DFT results

When RuCu (P-6m2) is calculated with GGA-PBEsol, the density of states within about 0.2 eV of the Fermi energy is 1.239 states/eV per atom, the Fermi-surface average of v_F is 3.661 10⁵ m/s, the Drude ħω_p (rms average over x, y and z) is 7.321 eV, the ab-plane unscreened plasma frequency is 7.926 eV, the bare c-axis plasma frequency ω_p,c is 5.931 eV and the direction-averaged ρλ is 4.615 10⁻¹⁶ Ω m².
When PdNiGe2 (Pmn21) (+2% uniaxial strain along [001], other dimensions held) is calculated with GGA-PBEsol, the density of states within about 0.2 eV of the Fermi energy is 0.329 states/eV per atom, the total energy per atom referenced to zero strain is 3.229 meV/atom and the σ_uniaxial (tensile > 0) is 3.630 GPa.